Sc located at the Σ7 (321)[-111] symmetrical tilt grain boundary in body-centred cubic Mo, Mo-site substitution at the loosest site, GB area per solute 0.93 nm² / r²SCAN (remark: this method missed its lab check) / segregation energy from a substitutional site in bulk Mo (negative if bound) -0.76 eV